DFT results

crystal	symmetry	case	method	remark	result
bare Cu(111) substrate	-	ordered monolayer of the thiol C11H24OS (R-SH → RS* + ½ H2, R = 11-hydroxyundecyl)	rev-vdW-DF2	this kind of calculation missed its lab check; without the metal adatoms that real thiolates bind	packing density with the lowest energy per molecule among 3.64, 4.55 and 5.21 5.21 molecules/nm²
FeAl	Pm-3m	(100) surface, 17.0 Å slab, cut between atomic planes 1.42 Å apart, with Fe outermost on one side and Al on the other, reconstructed in a cell of 2.84 × 5.68 Å, on the side cut with Fe outermost, for the Fe atom 0.22 Å below the outermost atom	DFT (r2SCAN)	a lower, probably false magnetic state was set aside	QTAIM atomic charge -0.80 e; closest Fe–Fe separation 2.318 Å
unsupported (111) nanosheet of 4 cation layers taken from the cubic P-43m polymorph of ZrO2	-	bare, held to its symmetry	r2SCAN+rVV10	not checked against measurements; keeps its phase only while its symmetry is held	effective coordination number CN_eff for cation plane 1, starting from the termination with the higher vacuum level 6.5; effective coordination number CN_eff for cation plane 2, starting from the termination with the higher vacuum level 7.4; effective coordination number CN_eff for cation plane 3, starting from the termination with the higher vacuum level 7.4; effective coordination number CN_eff for cation plane 4, starting from the termination with the higher vacuum level 6.4
polar orthorhombic (Pca21) ZrO2 with Ge on 6.25% of the cation sites, with the dopants filling adjacent cation planes in turn, normal to the polar phase's b axis	-	stress-free, Zr30Ge2O64 cell	DFT (LDA)	linear only in small fields; functionals disagree widely	one third of the trace of the static dielectric tensor at fixed strain 26.9; ε11^S (static, a = long axis) 20.8; static relative permittivity εr along the b axis at constant strain 27.6; εc at fixed strain (static, polar axis) 32.2
gaseous SeMe(vinyl)	-	-	PBE0-D3(BJ)	-	smallest Se-C interatomic distance, central atom to ligand 1.881 Å; maximum Se-C distance between the central atom and its ligands 1.933 Å; IAO atomic charge at the Se center 0.23 e; QTAIM charge on the central Se 0.28 e
BN	F-43m	interstitial Na, charge +1, no free-carrier scattering, 1e20 defects/cm³	r2SCAN + T-matrix and Boltzmann transport	this method missed its lab check on dopants that give free carriers; the defect's scattering is probably a little low	300 K lattice thermal conductivity with phonon MFPs boundary-limited to 20 nm 48.0 W/(m·K); 300 K lattice thermal conductivity with phonon MFPs boundary-limited to 100 nm 99.6 W/(m·K); 300 K lattice thermal conductivity with phonon MFPs boundary-limited to 1000 nm 170 W/(m·K)
gallium mononitride	-	Si_{Ga}–Fe_{Ga} complex, charge +1, C1 symmetry	RPBE at r2SCAN's lattice	-	mean Si–N distance (defect Si to 4 N neighbours) 1.780 Å
hexagonal molybdenum(IV) telluride	-	Y_{Mo}, with the pure elements as reservoirs	hybrid DFT (HSE06)	a hybrid suits this metal reservoir poorly; not checked against measurements	defect formation energy with EF halfway between the VBM and CBM -0.90 eV; equilibrium charge state for a mid-gap Fermi level -1 e; formation energy in the 0 charge state with the Fermi level at the valence band maximum -0.71 eV; formation energy in the -1 charge state with the Fermi level at the valence band maximum -0.30 eV; formation energy in the -2 charge state with the Fermi level at the valence band maximum 0.45 eV; formation energy in the -3 charge state with the Fermi level at the valence band maximum 1.60 eV